ZnInAlO4 [Imma], +1.12% shear strain between [100] and [001]
functional: r2SCAN
energy relative to the unstrained cell: 0.458 meV/atom
shear stress: 1.188 GPa

PbCd5S3Se3 [Cm], +0.75% shear strain between [100] and [010]
functional: PBEsol
energy relative to the unstrained cell: 0.028 meV/atom
shear stress: 0.046 GPa

fluorite calcium fluoride, under biaxial strain of +1% in the (111) plane, other dimensions fixed
functional: PET-MAD-S 1.6 (machine-learned potential)
energy relative to the unstrained cell: 1.610 meV/atom
mean in-plane stress, positive in tension: 1.840 GPa

Y2GeSiO7 [Cm], [001] axis strained uniaxially by +3%
functional: SevenNet-0 (machine-learned potential)
energy relative to the unstrained cell: 4.040 meV/atom
uniaxial stress, positive in tension: 3.163 GPa

KLaO2 [R-3m], +2.4% biaxial strain in the (10-10) plane
functional: PBE
energy relative to the unstrained cell: 8.517 meV/atom
mean in-plane stress, positive in tension: 2.826 GPa

TiSiC2 [P63mc], under biaxial strain of +1.6% in the (11-20) plane, other dimensions fixed
functional: PET-MAD-S 1.6+D3(BJ) (machine-learned potential)
energy relative to the unstrained cell: 7.995 meV/atom
mean in-plane stress, positive in tension: 6.714 GPa

ordered ZnS0.5Se0.5 [P3m1], (0001)-plane biaxial strain: -2.4%
functional: Stillinger-Weber (force field)
energy relative to the unstrained cell: 11.37 meV/atom
mean in-plane stress, positive in tension: -3.833 GPa

FeSi-type manganese monosilicide, (001)-plane biaxial strain: -1%
functional: PET-OMat-S (machine-learned potential)
energy relative to the unstrained cell: 2.594 meV/atom
mean in-plane stress, positive in tension: -3.673 GPa

AgInBi2 [Immm], +2% biaxial strain in the (001) plane, other dimensions held
functional: PBE
remark: doubtful
energy relative to the unstrained cell: 7.235 meV/atom

Ba3SrNb2O9 [P-3m1], [0001] axis strained uniaxially by -2%
functional: PET-MAD-S 1.6 (machine-learned potential)
energy relative to the unstrained cell: 1.376 meV/atom
uniaxial stress, positive in tension: -1.414 GPa

BaLaCuBO5 [P4bm], +1.5% shear, axes [001] and [100]
functional: PET-OMat-S (machine-learned potential)
energy relative to the unstrained cell: 0.370 meV/atom
shear stress: 0.585 GPa

19H-silicon carbide, (0001)-plane biaxial strain: +3%
functional: non-SCC DFTB (tight binding)
energy relative to the unstrained cell: 25.74 meV/atom
mean in-plane stress, positive in tension: 11.16 GPa

Sn3GeSi2N8 [Pm], (100)-plane biaxial strain: -1%
functional: MACE-MPA-0 (machine-learned potential)
energy relative to the unstrained cell: 1.736 meV/atom
mean in-plane stress, positive in tension: -1.999 GPa

ordered Si0.5Ge0.5C7 [Imm2], (100)-plane biaxial strain: +1.5%
functional: PBE
remark: doubtful
energy relative to the unstrained cell: 7.758 meV/atom

WMo3 [P2/m], +4.5% uniaxial strain along [100]
functional: EAM (force field)
energy relative to the unstrained cell: 28.24 meV/atom
uniaxial stress, positive in tension: 12.40 GPa

K3GaSe3 [P21/c], -4.5% biaxial strain in the (010) plane, other dimensions held
functional: PBE
energy relative to the unstrained cell: 23.98 meV/atom
mean in-plane stress, positive in tension: -2.747 GPa

ordered Mg0.4Zn0.6O [R3m], (0001)-plane biaxial strain: -1.6%
functional: PBE
energy relative to the unstrained cell: 5.069 meV/atom
mean in-plane stress, positive in tension: -3.980 GPa

Heusler TiFe2Sn, (001)-plane biaxial strain: -1%
functional: PBEsol
energy relative to the unstrained cell: 3.777 meV/atom
mean in-plane stress, positive in tension: -4.046 GPa

WMoS3Se [P3m1], -3.6% uniaxial strain along [0001]
functional: PBE+D3(BJ)
energy relative to the unstrained cell: 6.252 meV/atom
uniaxial stress, positive in tension: -3.240 GPa

HfPtSe4 [P2/m], (100)-plane biaxial strain: +1.2%
functional: SevenNet-0+D3(BJ) (machine-learned potential)
energy relative to the unstrained cell: 1.579 meV/atom
mean in-plane stress, positive in tension: 0.966 GPa

Ta2Nb4C3 [P-3m1], [1-100] axis strained uniaxially by +0.75%
functional: PBE
energy relative to the unstrained cell: 0.842 meV/atom
uniaxial stress, positive in tension: 2.452 GPa

PtNi3Si4 [Cmc21], -1.6% uniaxial strain along [010]
functional: GFN1-xTB (tight binding)
remark: doubtful: it relaxed to a cell whose proportions differ from the given one's by over 8%
energy relative to the unstrained cell: 0.493 meV/atom
uniaxial stress, positive in tension: -1.031 GPa

GaNbO4 (gallium niobate) [Pmc21], +1.5% shear, axes [100] and [010]
functional: SevenNet-0 (machine-learned potential)
energy relative to the unstrained cell: 0.448 meV/atom
shear stress: 0.556 GPa

θ-Al2O3 [C2/m], +1% biaxial strain in the (001) plane
functional: PET-OMAD-S+D3(BJ) (machine-learned potential)
energy relative to the unstrained cell: 2.133 meV/atom
mean in-plane stress, positive in tension: 3.728 GPa

SrZrO3 (strontium zirconium oxide) [Imma], +1.2% shear, axes [010] and [001]
functional: PBEsol
energy relative to the unstrained cell: 0.475 meV/atom
shear stress: 0.929 GPa

PdAuSn8 [C222], (001)-plane biaxial strain: +1%
functional: PBE
remark: doubtful
energy relative to the unstrained cell: 1.129 meV/atom

ordered Cd0.5Zn0.5O [Cm], +3.38% shear, axes [010] and [100]
functional: WC
energy relative to the unstrained cell: 0.769 meV/atom
shear stress: 0.517 GPa

FePtNi [P3m1], under biaxial strain of +3% in the (0001) plane, other dimensions fixed
functional: EAM (force field)
energy relative to the unstrained cell: 26.07 meV/atom
mean in-plane stress, positive in tension: 10.71 GPa

Sc2Ge2Te5 [P-3m1], +1% uniaxial strain along [1-100]
functional: LDA (VWN)
remark: doubtful: it includes the strain energy of another functional's geometry
energy relative to the unstrained cell: 3.069 meV/atom

Pt2Ni3Cu5 [C2/m], +3% strain along [100], no Poisson relaxation
functional: EAM (force field)
energy relative to the unstrained cell: 8.526 meV/atom
uniaxial stress, positive in tension: 7.372 GPa

Al4P2AsSb [Pmm2], +1% uniaxial strain along [100]
functional: GFN1-xTB (tight binding)
energy relative to the unstrained cell: 0.604 meV/atom
uniaxial stress, positive in tension: 0.860 GPa

AgCuIn4 [I422], [001] axis strained uniaxially by +3%
functional: PET-MAD-S 1.6 (machine-learned potential)
energy relative to the unstrained cell: 2.899 meV/atom
uniaxial stress, positive in tension: 1.469 GPa